{"formula": "pristine RuO₂(110)", "case": "ordered monolayer of the phosphonic acid C6H7O3P (R-PO(OH)2 → RPO3H* + H*, R = phenyl, H* on a surface anion), molecules packed at 3.4 per nm², 2 to a cell", "xc": "rev-vdW-DF2", "remark": "not checked against measurements; r2SCAN+rVV10's magnetism here may be an artefact; without spin, though the layer may be magnetic", "average reaction energy per adsorbate (uncoated surface and gas as reference, negative = favourable) [eV]": -3.31, "reaction energy per unit area relative to the uncoated surface and gas-phase molecules (negative = favorable) [eV/nm²]": -11.3}
{"formula": "amorphous 5:1:3 indium-gallium-zinc oxide", "case": "O atom (of a hydroxyl; neighbours Ga at 1.97 Å (which has 4 O), In at 2.16 Å (5 O), Zn at 2.35 Å (5 O); H at 0.994 Å; 0.99 Å from the defect) at interstitial H (charge +1; as a hydroxyl; nearest metals Ga at 2.3 Å, In at 2.5 Å, Ga at 2.8 Å, In at 2.9 Å and Zn at 3.0 Å), spectrum broadened by 1 eV, photon energies calibrated using the experimental ZnO peak", "xc": "LAK with a full core hole on r2SCAN geometries", "remark": "not checked against measurements; a learned potential made the glass; includes a lasting rearrangement of the glass", "cross section at the 1st of 2 maxima in the O K-edge NEXAFS spectrum [Mb]": 1.40, "maximum cross-section σ_max of O K-edge absorption peak 2 of 2 [Mb]": 1.01}
{"formula": "wet-chemical Ge-Si bond oxidation in SiGe (GeH₂(OH)-SiH₃ cluster) by aqueous H₂O₂ containing HCl", "case": "multi-step oxidation pathway, 3 extra explicit waters, 1 mol L⁻¹ pre-associated etchant", "xc": "r2SCAN-D4/SMD//B3LYP-D4", "remark": "this method missed its lab check; ωB97M-V's barriers for Ge and SiGe are far above those from measured etch rates", "ΔG‡ at 25 °C (maximum rise in G from the reactants or any prior minimum) [kJ/mol]": 74.3, "log10 of the Eyring rate constant per bond (s⁻¹) at 25 °C and 1 M preassociated etchant": -0.2}
{"formula": "the reaction 2 Ni(dmap)2(g) + 4 SiHCl3(g) → Ni2Si(s) + 4 CH3N(CH3)CH2C(CH3)O(g) + 3 SiCl4(g) + 4 H2(g)", "case": "dmap: 1-dimethylamino-2-propoxide", "xc": "r2SCAN+rVV10//rev-vdW-DF2", "remark": "this method missed its lab check, putting depositions too far uphill", "E_elec(products) − E_elec(reactants) [eV]": 1.18, "Gibbs free energy of reaction at 200 °C and 1 bar partial pressure of each gas [eV]": -3.60, "Gibbs free energy of reaction at 300 °C and 1 bar partial pressure of each gas [eV]": -4.44, "Gibbs free energy of reaction at 400 °C and 1 bar partial pressure of each gas [eV]": -5.29}
{"formula": "single Mo atom inserted into an amorphous SiCN:H network with 21 at.% H", "case": "q = +1 e, Fermi level in mid-gap, arithmetic mean over the global-minimum sites of the cells", "xc": "PBEsol on r2SCAN geometries", "remark": "not checked against measurements; the glass is a bond-switching model; the guest binds to a flaw of the glass in some cells; the glass settled further in some cells; this method may prefer other sites", "incorporation energy with respect to bulk Mo [eV]": 1.93, "insertion energy relative to an isolated Mo atom [eV]": -5.19}
{"formula": "reaction Hf(NH3)(Cp)* → Hf(NH3)* + (Cp)* on Hf/N-terminated HfN(100)", "xc": "optB88-vdW//rev-vdW-DF2", "remark": "this method puts whole depositions too far uphill", "energy of reaction with all species adsorbed separately [eV]": 0.70}
{"formula": "alpha-Ga₂O₃", "sg": "R3̄c", "case": "substitutional W impurity at the Ga site, [defect] = 1×10²⁰ cm⁻³, q = +3, ignoring scattering from mobile carriers", "xc": "HSE06 (partly with r2SCAN force constants) + T-matrix and Boltzmann transport", "remark": "the same calculation in r2SCAN missed its lab check on dopants that give free carriers; the defect's scattering is probably a little low", "avg. phonon-defect relaxation rate 1/τ_def (f = 1.5 THz) [ns⁻¹]": 6.8, "avg. phonon-defect relaxation rate 1/τ_def (f = 2 THz) [ns⁻¹]": 40, "avg. phonon-defect relaxation rate 1/τ_def (f = 3 THz) [ns⁻¹]": 200, "avg. phonon-defect relaxation rate 1/τ_def (f = 4 THz) [ns⁻¹]": 130, "avg. phonon-defect relaxation rate 1/τ_def (f = 6 THz) [ns⁻¹]": 150, "avg. phonon-defect relaxation rate 1/τ_def (f = 8 THz) [ns⁻¹]": 160}
{"formula": "paratellurite (TeO₂)", "case": "substitutional Rh impurity at the Te site", "xc": "r2SCAN with HSE06 band edges", "remark": "less sure for a partly filled d or f shell; the host's gap may be too narrow", "ε(3+/1+) − Ev [eV]": 0.73, "Ec − ε(3+/1+) [eV]": 3.44, "ε(1+/0) − Ev [eV]": 1.01, "Ec − ε(1+/0) [eV]": 3.16, "ε(0/1-) − Ev [eV]": 1.42, "Ec − ε(0/1-) [eV]": 2.75}
{"formula": "tetragonal HfO₂ in P42/nmc with Sr at 3.12% of the cation sites, compensating O vacancies at 1.56% and non-compensating O vacancies at 3.12% of the O sites", "case": "relaxed lattice parameters and positions (zero stress), one Hf₃₁SrO₆₁ SQS, no configurational averaging", "xc": "r2SCAN", "remark": "the same calculation in r2SCAN+rVV10 missed its lab check; the tetragonal cell is distorted, and is tetragonal only on average", "energy relative to the polar o-phase (Pca2_1) [meV per formula unit]": 38.3}
{"formula": "gaseous V(NtBu)F3", "case": "name: (tert-butylimido)trifluorovanadium", "xc": "r2SCAN-D4//ωB97X-D3(BJ)", "remark": "not checked against measurements; the double hybrid and the other functionals disagree; the ion is at best metastable", "adiabatic ionization potential [eV]": 9.55}
{"formula": "OH⁻ attack on the Si-O bond of Si(OH)₃-OH in water", "case": "4 additional explicit H₂O, etchant at 1 mol L⁻¹, associative reaction path", "xc": "DLPNO-CCSD(T)/CBS//B3LYP-D4 plus ωB97M-V/SMD solvation", "remark": "this method missed its lab check", "ΔG‡ at 25 °C (maximum rise in G from the reactants or any prior minimum) [kJ/mol]": 50.8, "log10 of the Eyring rate constant per bond (s⁻¹) at 25 °C and 1 M etchant": 3.9}
{"formula": "h-BN", "sg": "P6₃/mmc", "case": "N vacancy complexed with a substitutional C impurity at the B site, at the measured lattice, charge +1, spin 1/2, about C2v symmetry, nucleus: N with 3 B at 1.42 to 1.45 Å, 4.03 Å from the atom with the most spin, mean of 2 alike", "xc": "HSE06", "¹⁴N A-tensor eigenvalue of smallest magnitude [MHz]": 8.78, "¹⁴N principal hyperfine coupling constant (middle by magnitude) [MHz]": 9.38, "largest-magnitude principal value of the ¹⁴N hyperfine tensor [MHz]": 13.6, "core spin-polarisation contribution to the ¹⁴N Fermi contact term [MHz]": -0.85}
{"formula": "trigonal Ni₂Al₃", "sg": "P3̄m1", "case": "substitutional Cr impurity at the Al site, most favorable crystallographically distinct site", "xc": "RPBE on r2SCAN geometries", "remark": "not checked against measurements", "heat of solution of chromium (references: bulk Cr and bulk Al) [eV]": 1.86}
{"formula": "bare tetragonal SrTiO3(001), SrO-ended", "case": "ordered monolayer of the carboxylic acid C9H18O2 (R-COOH → RCOO* + H*, R = octyl, H* on a surface anion), molecules packed at 4.95 per nm², 3 to a cell", "xc": "rev-vdW-DF2", "remark": "this kind of calculation missed its lab check", "adlayer thickness from the outermost atom of the uncoated surface to that of the adsorbates, disregarding hydrogen [Å]": 11.3}
{"formula": "GaAs", "case": "Ga vacancy complexed with a substitutional Si impurity at the As site, total spin moment of 0 μB in the -2 charge state and 1 μB in the -3 charge state", "xc": "DD-r2SCAN", "remark": "the pair isn't bound at some charges; such values missed their lab check", "classical (Franck-Condon) emission energy for radiative electron capture at charge -2 [eV]": 0.10, "vertical photoionization energy for electron emission from charge state -3 [eV]": 0.39, "vertical emission energy for radiative capture of a hole by the defect in charge state -3 [eV]": 0.96, "Franck-Condon photoionization energy for hole release from charge -2 [eV]": 1.25}
{"formula": "substrate-free HfO₂ film with a thickness of 6 cation layers, cut parallel to the (001) plane of the polar Pca21 crystal", "case": "polar axis along c, 1×2 supercell (52 Å²) with 2 OH⁻ adsorbed on the positive surface and 2 H⁺ on the negative surface, 2 Sc substituting for Hf and 1 oxygen vacancy, dopants in the outermost cation layer of the negative polar surface", "xc": "r2SCAN+rVV10", "remark": "not checked against measurements", "mean change on doping in the bond vectors of cation layer 1, counted from the polarization's positive face [Å]": 0.00, "mean change on doping in the bond vectors of cation layer 2, counted from the polarization's positive face [Å]": 0.01, "mean change on doping in the bond vectors of cation layer 3, counted from the polarization's positive face [Å]": 0.02, "mean change on doping in the bond vectors of cation layer 4, counted from the polarization's positive face [Å]": 0.06, "mean change on doping in the bond vectors of cation layer 5, counted from the polarization's positive face [Å]": 0.23, "mean change on doping in the bond vectors of cation layer 6, counted from the polarization's positive face [Å]": 0.74}
{"formula": "cubic Ni", "sg": "Fm3̄m", "case": "isolated [100] nanowire with a diameter of 0.59 nm, made, 9 atoms per unit cell, T = 300 K, transport along the wire axis", "xc": "PBEsol", "remark": "not checked against measurements; very sensitive to the Fermi level", "ballistic conductance [G₀]": 4.24, "ballistic conductance per unit area [×10¹⁵ S/m²]": 1.22, "ballistic conductance per area normalized to the bulk value": 0.628, "conductivity relative to bulk at the same constant relaxation time": 0.676, "ratio of majority-spin to total ballistic conductance [%]": 47}
{"formula": "amorphous 10:1:1 indium-gallium-zinc oxide", "case": "In atom (neighbours O at 2.10, 2.18, 2.21, 2.25 and 2.43 Å; H at 1.83 Å; nearest metal Zn at 3.14 Å; 1.83 Å from the defect) at an O vacancy holding two H (charge 0; as two H on metals; the missing O was bonded to 2 Ga and 1 Zn; nearest metals Ga at 1.6 Å, Ga at 2.1 Å, Zn at 2.1 Å, Ga at 3.2 Å and In at 3.5 Å)", "xc": "r2SCAN", "remark": "not checked against measurements; a learned potential made the glass; includes a lasting rearrangement of the glass; with the core hole its sign may differ", "initial-state In 1s core-level shift (CLS) from the mean In binding energy in the defect-free film [eV]": -0.10, "initial-state ΔBE(In 1s) vs. the same atom without the defect [eV]": -0.22}
{"formula": "elementary step Mo(HCl)(NH)* → Mo(NH)* + HCl* on the Mo/N termination of β-Mo₂N(001)", "xc": "harmonic transition-state theory on r2SCAN+rVV10//rev-vdW-DF2", "remark": "the same calculation in rev-vdW-DF2 missed its lab check on barriers", "log10 of the forward rate coefficient in s⁻¹ at 200 °C": 8.6, "log10 of the forward rate coefficient in s⁻¹ at 300 °C": 9.3, "log10 of the forward rate coefficient in s⁻¹ at 400 °C": 9.8}
{"formula": "hexagonal Ti", "sg": "P6₃/mmc", "case": "close-packed steps, alternately of type A and type B, between (0001) terraces, stepped (011̄9) surface, unreconstructed, one-layer-high steps alternating between two types, terraces 11.3 Å wide, Ti coordinated 11-fold within 3.41 Å", "xc": "PBEsol", "displacement Δz from the ideal bulk site along the outward normal of the vicinal surface [Å]": -0.17, "mean bond strain with respect to the bulk crystal [%]": -2.1, "εd − EF (occupied states only) [eV]": -1.25}
{"formula": "an extra Pd atom in amorphous Zr41Si11N48", "case": "relaxed from the largest voids, mean over sites", "xc": "r2SCAN", "remark": "this method missed its lab check; a learned potential made the glass; some hops end in hardly any well; some hops don't start from their lowest state; single hops understate the barrier to diffusion", "lowest single-hop migration barrier [eV]": 1.30, "solution energy at the saddle point of the lowest-barrier hop, relative to bulk Pd [eV]": 1.11}
{"formula": "the gas-phase oxidative addition Rh(hfac)(CO)2 + SiH2Cl2 → Rh(SiH2Cl)(hfac)Cl(CO)2", "case": "hfac: hexafluoroacetylacetonate", "xc": "ωB97M-V//ωB97X-D3(BJ)", "remark": "this method missed its lab check on transition metals' reaction enthalpies; a species has a lower, rearranged form", "enthalpy of reaction at 298 K [kJ/mol]": 45.6, "Gibbs free energy of reaction at 100 °C and 1 bar [kJ/mol]": 110.8, "Gibbs free energy of reaction at 200 °C and 1 bar [kJ/mol]": 129.0, "Gibbs free energy of reaction at 300 °C and 1 bar [kJ/mol]": 147.2, "Gibbs free energy of reaction at 400 °C and 1 bar [kJ/mol]": 165.3}
{"formula": "tetragonal ZrSiO₄", "sg": "I4₁/amd", "case": "substitutional La impurity at the Zr site, total spin moment of 2 μB in the +1 charge state and 1 μB in the 0 charge state", "xc": "HISS", "remark": "this method missed its lab check", "ε(1+/0) − Ev [eV]": 0.58, "Ec − ε(1+/0) [eV]": 6.83}
{"formula": "amorphous In-Zn oxide (In:Zn = 2:1)", "case": "H atom (neighbours In at 1.85 Å (which has 4 O), In at 1.89 Å (5 O); nearest O at 2.62 and 2.68 Å; H at 2.26 Å) at an O vacancy holding two H (charge 0; as two H on metals; the missing O was bonded to 2 In and 2 Zn; nearest metals Zn at 2.1 Å, In at 2.3 Å, In at 2.5 Å, In at 3.0 Å and Zn at 3.3 Å)", "xc": "LAK on r2SCAN geometries", "remark": "such values missed their lab check, which had only other elements; a learned potential made the glass; includes a lasting rearrangement of the glass", "²H quadrupole coupling constant C_Q [MHz]": 0.055, "ηQ": 0.53}
{"formula": "amorphous In-Ga-O with In:Ga = 3:1", "case": "In atom (bonded to 5 O; 3.44 Å from the defect) at interstitial H (charge +1; as a hydroxyl; nearest metals In at 2.5 Å, In at 2.7 Å, In at 2.9 Å, In at 3.2 Å and In at 3.3 Å)", "xc": "r2SCAN", "remark": "such values missed their lab check, which had only other elements; a learned potential made the glass", "indium-115 quadrupolar coupling C_Q [MHz]": 199, "ηQ": 0.70}
{"formula": "a shorted capacitor of polar (Pca21) HfO2 (111) between Ru(0001) electrodes", "case": "6 cation planes thick, hcp Ru strained to fit the film, abrupt single-domain model, polarization counted from cubic fluorite, with 1 O removed for each outermost cation at its top interface, at the top electrode", "xc": "RPBE on r2SCAN+rVV10 geometries", "remark": "the same calculation in r2SCAN+rVV10 missed its lab check; includes any change in the interface's bonding", "n-type Schottky barrier for P away from the electrode relative to P toward it [eV]": 0.25}
{"formula": "antipolar orthorhombic (Pbca) Hf0.5Zr0.5O2 with Sc on 12.5% of the cation sites and compensating vacancies on 3.12% of the O sites", "case": "clamped to the polar phase's (111) plane at -2% biaxial strain, in its own lowest orientation, one quasi-random Hf14Zr14Sc4O62 cell", "xc": "r2SCAN+rVV10", "remark": "not checked against measurements; the polar phase is strongly distorted", "ΔE vs. polar Pca21 film [meV per formula unit]": -1.0}
{"formula": "Cl-doped wurtzite CdSe (P6₃mc) with Cl on 1.39% of the Se sites (2.4×10²⁰ cm⁻³)", "case": "neutral dopants in a periodic supercell, lattice constants fixed at the undoped r2SCAN+rVV10 values, without SOC", "xc": "LAK on r2SCAN geometries", "remark": "the same calculation in HSE06 missed its lab check", "calculated carrier-induced bandgap shift at matched electron density (undoped host, uniform neutralising background) [eV]": -0.001, "optical band gap widening (undoped host, same electron concentration, jellium background) [eV]": 0.828, "optical effective mass m*_opt of the dopant-free host with as many extra electrons and a uniform neutralizing background [m_e]": 0.269, "bare plasma frequency ωp of the dopant-free host with equally many electrons in jellium [eV]": 1.12}
{"formula": "an O vacancy near the interface of amorphous La2O3 on amorphous HfO2", "case": "5.4 Å into the amorphous HfO2 from interface 1, total charge +1, reaction: H in the O vacancy → the vacancy + H on a nearby anion", "xc": "r2SCAN", "remark": "one path at one site in one model; not checked against measurements", "reaction energy [eV]": 2.77}
{"formula": "*RuCl₃ → *RuCl₂ + *Cl on the Al/Ru-terminated RuAl(110) facet", "xc": "RPBE//rev-vdW-DF2", "barrier height from the adsorbed reactant to the transition state [eV]": 0.05}
{"formula": "rutile (TiO₂)", "case": "substitutional Cu impurity at the Ti site, charge -3, atom: Ti with 6 O at 1.84 to 2.05 Å, 3.5 Å from the defect", "xc": "r2SCAN ΔSCF", "remark": "such values missed their lab check, which had only other elements; less sure, as charge may have moved towards the hole", "Ti 2p binding energy shift with respect to the pristine bulk [eV]": -0.77, "ΔEB(Ti 2p) due to final-state effects (vs. the pristine host) [eV]": -0.42}
{"formula": "clean InAs(001)-β2(2×4)", "case": "reaction In(CH3)3(g) → In(CH3)2* + CH3* (dissociative adsorption) at the two atoms of one dimer (bare As and bare As), the dimer is a top one, 2.96 nm² cell", "xc": "transition-state theory on HSE06-D3(BJ)//r2SCAN+rVV10", "remark": "r2SCAN+rVV10 missed its lab check on barriers; a barrierless path may exist", "decadic logarithm of the rate per available site in 1/s, from the gas phase over the barrier, at 1 Torr and 400 °C": -1.8, "decadic logarithm of the rate per available site in 1/s, from the gas phase over the barrier, at 1 Torr and 550 °C": -1.3, "decadic logarithm of the rate per available site in 1/s, from the gas phase over the barrier, at 1 Torr and 700 °C": -1.0, "log k (base 10, s⁻¹) referenced to the adsorbed state, T = 400 °C": 3.8, "log k (base 10, s⁻¹) referenced to the adsorbed state, T = 550 °C": 5.4, "log k (base 10, s⁻¹) referenced to the adsorbed state, T = 700 °C": 6.5}